Task: estimate the GW (G₀W₀@r2SCAN) result for tetragonal CuGa$_{3}$P$_{2}$Se$_{2}$ (space group P-4m2).
Answer: QP renormalization factor Z$_{VBM}$ 0.72 and quasiparticle renormalization factor Z at the CBM 0.78

Task: estimate the GW (G₀W₀@r2SCAN) result for hexagonal delafossite copper scandium oxide.
Answer: QP renormalization factor Z$_{VBM}$ 0.68 and quasiparticle renormalization factor Z at the CBM 0.78

Task: estimate the GW (G₀W₀@HSE06) result for monoclinic CuMg$_{2}$InSe$_{4}$ (space group Cm).
Answer: QP renormalization factor Z$_{VBM}$ 0.75 and quasiparticle renormalization factor Z at the CBM 0.80

Task: estimate the GW (G₀W₀@r2SCAN) result for triclinic ordered In$_{0.25}$Ga$_{1.75}$O$_{3}$ (space group P-1).
Answer: QP renormalization factor Z$_{VBM}$ 0.78, quasiparticle renormalization factor Z at the CBM 0.84 and calculated fundamental gap including spin–orbit effects 4.60 eV

Q: What does GW (G₀W₀@r2SCAN) give for cubic ordered ZnTe$_{0.125}$Se$_{0.875}$ (space group F-43m)?
A: The QP renormalization factor Z$_{VBM}$ is 0.78, the quasiparticle renormalization factor Z at the CBM is 0.81 and the calculated fundamental gap including spin–orbit effects is 2.24 eV.